Simulation summary

r²SCAN run on Cd₄PdMg₅Si₁₀P₂₀ (No. 82) finished: density = 3.17 g/cm³, energy above competing phases = 23 meV/atom